formula	symmetry	system	theory	remark	DOS within ~0.2 eV of E_F [states/eV per atom]
(0001) HfSi2 surface	P6222	11.3 Å thick	GGA-PBEsol	doubtful	0.389